{"formula": "triclinic ordered Ag₂Si₀.₅Ge₀.₅S₃", "sg": "P1", "case": "under uniaxial strain of +2% in the [100] direction", "xc": "DFT (r2SCAN)", "average electron effective mass [m_0]": 0.21}